Calculated properties

We ran transition-state theory on r2SCAN+rVV10 on the reaction [C5H14NSi]* + AlCl3 → Cl* + [C5H14NSi]AlCl2* at a full inhibitor layer of (dimethylamino)trimethylsilane (bound by SiMe3(NMe2) → SiC5H14N* + ½ H2; 1.9 per nm²) on clean (0001) surface of ruthenium (1.57 nm² periodic slab, gas held at 10 Pa) (remark: not checked against measurements; from a constrained structure, not a true saddle; other bonds change too; with estimated vibrations) and found that its log10 of the net rate per site in s⁻¹, ignoring competing reactions (150 °C) is -8.6, its log10 of the net rate per site in s⁻¹, ignoring competing reactions (250 °C) is -4.5 and its log10 of the net rate per site in s⁻¹, ignoring competing reactions (350 °C) is -2.9.
When the gas-phase dissociative electron attachment e⁻ + TeMe(SH) → TeMe + SH⁻ is calculated with r2SCAN-D4//ωB97X-D3(BJ) (remark: not checked against measurements), the thermochemical threshold energy at 0 K is -0.03 eV.
We ran r2SCAN meta-GGA on S on Si's site next to interstitial H in diamond cubic Si [Fd-3m] (charge +1, C3v symmetry, local vibrational mode: the 2nd highest of 2, a bend or wag of H across its bond to Si, 2-fold degenerate) and found that its harmonic wavenumber is 793 cm-1, its harmonic wavenumber (64-site cell, one k-point) is 796 cm-1 and its harmonic wavenumber (D in place of the defect's H) is 568 cm-1.
When tetragonal (P42/nmc) HfO2 with Zr on 25% of the cation sites, with the dopants filling adjacent cation planes in turn, normal to the polar phase's a axis (stress-free, Hf24Zr8O64 cell) is calculated with DFT-LDA (remark: the same calculation in r2SCAN+rVV10 missed its lab check), the energy relative to the polar Pca21 phase is 54.1 meV per formula unit.
When I-atom loss on electron ionization of gaseous BCl2I (products: BCl2⁺ + I + 2 e⁻) is calculated with CCSD(T)//ωB97X-D3(BJ) (remark: not checked against measurements), the thermochemical threshold energy at 0 K is 10.70 eV.
We ran r2SCAN meta-GGA on a Zn atom (neighbours O at 1.93, 1.93, 1.97 and 2.00 Å; nearest metal Zn at 2.82 Å; 3.79 Å from the defect) at interstitial H (charge +1; as a hydroxyl; nearest metals Zn at 2.3 Å, Zn at 2.4 Å, Ga at 2.5 Å, In at 2.9 Å and In at 2.9 Å) in amorphous indium gallium zinc oxide with an atomic ratio of In:Ga:Zn = 2:1:3 (remark: such values missed their lab check; a learned potential made the glass) and found that its quadrupole coupling C_Q of ⁶⁷Zn is 12.9 MHz and its field-gradient asymmetry η is 0.60.
We ran rev-vdW-DF2 on Mo_Se point defect in suspended monolayer 2H-MoSe2 (remark: such values missed their lab check) and found that its transition level above valence band (+1/0) is 0.34 eV, its transition level below conduction band (+1/0) is 1.16 eV, its transition level relative to the vacuum level (+1/0) is -5.20 eV, its transition level above valence band (0/-1) is 1.32 eV, its transition level below conduction band (0/-1) is 0.17 eV and its transition level relative to the vacuum level (0/-1) is -4.21 eV.
When an O atom (bonded to C, and to 2 Mo of the surface) of intact adsorbed tBuCOOH on Mo(110)-(2×1)-O (θ = 1/2, 3-fold hollow sites) (adsorbed at an areal density of 0.89/nm²) is calculated with PBEsol ΔSCF on r2SCAN+rVV10 geometries (remark: its lab check passed, but had no case like this), the core-level O 1s binding energy (from the Fermi level, calibrated to one measured line) is 532.70 eV.